Calculated properties

| Compound | Space group | System | Functional | Remark | Cell spin magnetic moment [Bohr magnetons] | Largest atomic spin magnetic moment [Bohr magnetons] |
|---|---|---|---|---|---|---|
| Ga5AlN6 | P3m1 | silicon substitutional on gallium (SiGa) (site 2 of 5), Si doping level: 20% | GGA-PBEsol | doubtful | 0.331 | 0.053 |
| ordered GaSe0.25S0.75 | Pm | neutral native gallium interstitial (Ga_{i}), 32-atom host supercell | PBE+D3(BJ) | doubtful: the moment doesn't fit the electron count, so bands are partly filled on this k-mesh | 0.892 | 0.122 |
| MnAl2Te4 | Fmm2 | silver substitutional on manganese (AgMn), substitution level 1/4 | DFT-LDA | doubtful: the moment doesn't fit the electron count, so bands are partly filled on this k-mesh | 4.95 | 4.535 |
| SnGe5N8 | R-3m | Ga substituting for Ge (4-fold site), 20% Ga | WC | - | 0.969 | 0.122 |
| T2-MgAl2C2 | - | tin substitutional on aluminum (SnAl), substitution level 1/12 | PBE+D3(BJ) | doubtful | 0.122 | 0.019 |
| HgP4 | P2_1/c | neutral antisite phosphorus on the mercury sublattice (PHg), 40-atom host supercell | r2SCAN+D3(BJ)-ATM | - | 1 | 0.202 |
| SrSnS3 | Pnma | indium substitutional on tin (InSn), In doping level: 25% | SCAN | doubtful | 0.467 | 0.133 |
| ordered Ga0.25Al0.75N | Pm | carbon substitutional on nitrogen (CN) (site 2 of 4), substitution level 1/16 | GGA-PBEsol | - | 0.999 | 0.275 |